With PBEsol ΔSCF on r2SCAN+rVV10 geometries, we obtain for a surface O atom (bonded to H and Zn, and to Mg of the adsorbate; accepting an H bond from O; 0.1 Å below the adsorbate-free surface's top heavy atom) beside the adsorbed product of the step O-H* + MgCp2 → O-Mg(C5H5)* + CpH on hydroxylated wurtzite ZnO(10-10) with 3.0 terminal OH, 3.0 bridging OH and 3.0 H2O per nm² (coverage 0.75 per nm²) (remark: its lab check passed, but had no case like this; the product may have lower forms) a binding energy Eb of the oxygen 1s level with respect to the vacuum level of the surface without adsorbates (calibrated to one measured line) of 536.34 eV and an O 1s BE shift from the substrate signal of 1.29 eV. Calculations on an ordered monolayer of the thiol C6HF5S (R-SH → RS* + H*, R = pentafluorophenyl, H* on a surface anion) on unmodified GaN (10-10) surface with BEEF-vdW on rev-vdW-DF2 geometries (remark: not checked against measurements; a small difference, which magnifies errors) yield a reaction energy per additional molecule as coverage goes from 2.43 to 3.04 nm⁻² (negative if favourable) of -2.3 eV and a reaction energy per additional molecule as coverage goes from 3.04 to 4.06 nm⁻² (negative if favourable) of -2.2 eV. Calculations on O trapped at a vacancy of C in cubic ZrC (zirconium carbide) [Fm-3m] (O next to 6 Zr, including the vacancy's formation, O taken from O2 gas, removed C referred to the pure element) with r2SCAN+rVV10 on rescaled r2SCAN geometries (remark: not checked against measurements) yield a heat of solution without zero-point correction of -4.82 eV and an energy of dissolution (r2SCAN ZPVE included) of -4.80 eV. Calculations on Sn-O bond breaking by OH⁻(aq) in SnO2 modeled as a Sn(OH)F2-OSn(OH)3 cluster (3 further explicit waters, etchant at 1 mol/L, hydrolysis) with LC-ωPBE-D3(BJ)/SMD//B3LYP-D4 (remark: this method missed its lab check; the metal has fewer neighbors than in many solids, so may react far more easily than its film; the metal may hold too few waters; ωB97M-V's barriers on metals are below measured ones; forms with a further bridge, which can be much lower, were left out) yield a free energy of activation ΔG_act (25 °C, max. rise from reactants or any prior minimum) of 56.0 kJ mol⁻¹ and a base-10 logarithm of the per-bond Eyring rate in s⁻¹ at 25 °C and an etchant concentration of 1 mol L⁻¹ of 3.0.